Calculated properties

When initially bare amorphous InGaZnO4, after replacing 3.4 O per nm² by 2 F each (1.16 nm² cell) is calculated with r²SCAN+rVV10 (remark: a rebuilt layer, which a real surface needn't reach; from a provisional projection; one patch of a glass that a learned potential made), the average In-O back-bond ICOHP before surface modification (bonds that stay intact, surface In that receives 1 added F) is -4.69 eV.
When a reorganized amorphous Ta2O5 surface with OH termination after HCl adsorption to a coverage of 1.6 nm⁻² (1.27 nm² slab cell) is calculated with r²SCAN+rVV10 (remark: from a provisional projection; one patch of a glass that a learned potential made; the starting surface has a lower form), the average Ta-O back-bond ICOHP before surface modification (bonds that stay intact, surface Ta that receives 1 added Cl) is -6.40 eV and the final-state average ICOHP of the unbroken back bonds to O of surface Ta atoms having 1 added Cl neighbours is -6.09 eV.
When initially bare m-WO3(001) at an oxygen replacement density of 3.7 nm⁻², with 2 F taking the place of each O (1.08 nm² slab cell) is calculated with r²SCAN+rVV10 (remark: a rebuilt layer, which a real surface needn't reach; from a provisional projection), the average W-O back-bond ICOHP before surface modification (bonds that stay intact, surface W that receives 1 added F) is -6.72 eV and the final-state average ICOHP of the unbroken back bonds to O of surface W atoms having 1 added F neighbours is -6.98 eV.
We ran r²SCAN+rVV10 on a reorganized amorphous SiO2 surface with free OH sites after HCl adsorption to a coverage of 1.4 nm⁻² (1.45 nm² slab cell) (remark: a rebuilt layer, which a real surface needn't reach; from a provisional projection; one patch of a glass that a learned potential made) and found that its average Si-O back-bond ICOHP before surface modification (bonds that stay intact, surface Si that receives 1 added Cl) is -8.95 eV and its final-state average ICOHP of the unbroken back bonds to O of surface Si atoms having 1 added Cl neighbours is -8.72 eV.
When HBr-covered tetragonal SrTiO3(001), TiO2-terminated, at 2.5 HBr per nm², starting from the bare surface (1.21 nm² slab cell) is calculated with r²SCAN+rVV10 (remark: a rebuilt layer, which a real surface needn't reach; from a provisional projection), the average Ti-O back-bond ICOHP before surface modification (bonds that stay intact, surface Ti that receives 1 added Br) is -4.85 eV and the final-state average ICOHP of the unbroken back bonds to O of surface Ti atoms having 1 added Br neighbours is -4.76 eV.